DFT results

When a Cd3TeSe2(132) slab [Fdd2, no. 43] is calculated with r2SCAN+rVV10, the surface energy is 0.43 J m⁻².
We ran r2SCAN on AuPd4 [I4/m, no. 87] and found that its average volume per atom is 15.4 A^3/atom.
When an IrY6O12(0001) slab [R-3, no. 148] is calculated with r2SCAN, the surface energy is 0.91 J m⁻².
When Co3Cu3Te2O12 [R-3, no. 148] is calculated with r2SCAN+U, the calculated Kane energy at the minimum direct band gap is 0.00 eV, the calculated absorption onset relative to the band gap is 0.23 eV, the birefringence value (Δn) at λ = 589 nm is 0.182 and the refractive index n (λ = 589 nm) is 2.38.